Formula & Case & Functional & Remark & Thermodynamic threshold energy at 0 K [eV] \\
\hline
gas-phase ion-pair formation e⁻ + Ge(NMe2)2 → Ge(NMe2)⁺ + NMe2⁻ + e⁻ & - & r²SCAN-D4//ωB97X-D3(BJ) & not checked against measurements & 8.86 \\
the gas-phase ion-pair formation e⁻ + SiH3(OAc) → SiH3⁺ + OAc⁻ + e⁻ & - & ωB97M-V//ωB97X-D3(BJ) & not checked against measurements & 9.70 \\
loss of H⁻ from GaH(PH₃) on gas-phase electron attachment to leave neutral Ga(PH₃) & - & ωB97M-V//ωB97X-D3(BJ) & not checked against measurements & 2.08 \\
gas-phase dissociative electron attachment e⁻ + NEtMe → CH3CH2NCH2 + H⁻ & parent molecule: ethylmethylaminyl radical & ωB97M-V//ωB97X-D3(BJ) & not checked against measurements & 0.71 \\
gas-phase dissociative electron attachment e⁻ + ZnMe(OCH2CF3) → Zn(OCH2CF3) + CH3⁻ & - & PBE0-D3(BJ)//ωB97X-D3(BJ) & not checked against measurements & 3.21 \\
F atom elimination from MoF₂ upon gas-phase electron capture to leave the MoF⁻ anion & - & B2GP-PLYP-D3(BJ)//ωB97X-D3(BJ) & not checked against measurements; a ground state's spin is unsure & 4.48 \\
gas-phase ion-pair formation e⁻ + CH2tBu → CH3C(CH)(CH3)2⁺ (rearranged) + H⁻ + e⁻ & parent molecule: neopentyl radical & B2GP-PLYP-D3(BJ)//ωB97X-D3(BJ) & not checked against measurements & 9.21 \\
F atom elimination from HfF₃Cl upon gas-phase electron capture to leave the HfF₂Cl⁻ anion & - & B2GP-PLYP-D3(BJ)//ωB97X-D3(BJ) & not checked against measurements & 5.62 \\
the gas-phase dissociative ionization e⁻ + Sn(tBu)(NMe2)3 → Sn(tBu)(NMe2)2 + NMe2⁺ + 2 e⁻ & - & PBE0-D3(BJ)//ωB97X-D3(BJ) & not checked against measurements; a ground state's spin is unsure; the ion is taken intact, though it has a lower isomer & 10.97 \\
the gas-phase dissociative ionization e⁻ + Mo(CO)(CNMe) → Mo(CO)⁺ + CNMe + 2 e⁻ & CNMe: methyl isocyanide & B2GP-PLYP-D3(BJ)//ωB97X-D3(BJ) & not checked against measurements; a ground state's spin is unsure & 8.34 \\
the gas-phase dissociative electron attachment e⁻ + BCl2(StBu) → BCl2 + StBu⁻ & - & PBE0-D3(BJ)//ωB97X-D3(BJ) & not checked against measurements & 2.41 \\
Cl atom elimination from RhHCl₂ upon gas-phase electron capture to leave the RhHCl⁻ anion & - & r²SCAN-D4//ωB97X-D3(BJ) & not checked against measurements; a ground state's spin is unsure & 1.22 \\
electron-impact ion-pair formation from gas-phase PO₂Br giving PO₂⁺ and Br⁻ & - & PBE0-D3(BJ)//ωB97X-D3(BJ) & not checked against measurements & 10.52 \\
reaction AsF₂Br(g) + e⁻ → AsFBr⁺(g) + F(g) + 2e⁻ & - & PBE0-D3(BJ)//ωB97X-D3(BJ) & not checked against measurements & 13.27 \\
Cl atom elimination from NbCl₅(PH₃) upon gas-phase electron capture to leave the NbCl₄(PH₃)⁻ anion & - & ωB97M-V//ωB97X-D3(BJ) & not checked against measurements; far from the other functionals & 0.11 \\
gas-phase dissociative ionization e⁻ + TaO(OMe) → Ta(OMe)⁺ + O + 2 e⁻ & - & CCSD(T)//ωB97X-D3(BJ) & not checked against measurements; a large triples correction; a ground state's spin is unsure & 14.84 \\
the gas-phase ion-pair formation e⁻ + SnCl2(C2H4) → SnCl2⁻ + C2H4⁺ + e⁻ & - & ωB97M-V//ωB97X-D3(BJ) & not checked against measurements & 8.98 \\
reaction SbOF₂(g) + e⁻ → SbOF⁺(g) + F(g) + 2e⁻ & - & r²SCAN-D4//ωB97X-D3(BJ) & not checked against measurements & 13.41 \\
electron-impact ion-pair formation from gas-phase BF₂(NH₂) giving BF(NH₂)⁺ and F⁻ & - & PBE0-D3(BJ)//ωB97X-D3(BJ) & not checked against measurements & 11.17 \\
the gas-phase dissociative ionization e⁻ + iPrOH → OiPr + H⁺ + 2 e⁻ & parent molecule: isopropanol & CCSD(T)//ωB97X-D3(BJ) & - & 18.10 \\
CBr⁻ formation from gaseous BrCN by electron-induced ion-pair dissociation with loss of N⁺ & parent molecule: cyanogen bromide & PBE0-D3(BJ)//ωB97X-D3(BJ) & not checked against measurements & 21.16 \\
loss of O⁻ from RuOCl₂ on gas-phase electron attachment to leave neutral RuCl₂ & - & PBE0-D3(BJ)//ωB97X-D3(BJ) & not checked against measurements; a ground state's spin is unsure & 2.68 \\
gas-phase dissociative electron attachment e⁻ + AlMe2Br → AlMeBr + CH3⁻ & - & r²SCAN-D4//ωB97X-D3(BJ) & not checked against measurements & 3.36 \\
gas-phase dissociative ionization e⁻ + OtBu → Me2CO + CH3⁺ + 2 e⁻ & parent molecule: tert-butoxyl radical & ωB97M-V//ωB97X-D3(BJ) & not checked against measurements & 9.85 \\
gas-phase dissociative electron attachment e⁻ + SiF2(OMe) → SiF2⁻ + OCH3 & - & CCSD(T)//ωB97X-D3(BJ) & not checked against measurements & 2.63 \\
F atom elimination from SF₄Br upon gas-phase electron capture to leave the SF₃Br⁻ anion & - & B2GP-PLYP-D3(BJ)//ωB97X-D3(BJ) & not checked against measurements; a species has a lower, rearranged form; the neutral has a lower form & -1.11 \\
reaction MgClI(g) + e⁻ → MgCl⁺(g) + I(g) + 2e⁻ & - & PBE0-D3(BJ)//ωB97X-D3(BJ) & not checked against measurements & 11.15 \\
gas-phase dissociative electron attachment e⁻ + BMe(OMe) → B(OMe) + CH3⁻ & - & r²SCAN-D4//ωB97X-D3(BJ) & not checked against measurements & 2.68 \\
electron-impact ion-pair formation from gas-phase HfFCl₃ giving HfCl₃⁺ and F⁻ & - & PBE0-D3(BJ)//ωB97X-D3(BJ) & not checked against measurements & 11.24 \\
gas-phase dissociative electron attachment e⁻ + InMe2(PH3) → InMe(PH3)⁻ + CH3 & - & CCSD(T)//ωB97X-D3(BJ) & not checked against measurements & 1.07 \\
gas-phase ion-pair formation e⁻ + 1,3-C4F6 → C2F3⁺ + C2F3⁻ + e⁻ & parent molecule: hexafluoro-1,3-butadiene & ωB97M-V//ωB97X-D3(BJ) & not checked against measurements; a ground state's spin is unsure & 12.97 \\
gas-phase dissociative ionization e⁻ + TiMe3 → TiMe2⁺ + CH3 + 2 e⁻ & - & ωB97M-V//ωB97X-D3(BJ) & not checked against measurements & 9.38 \\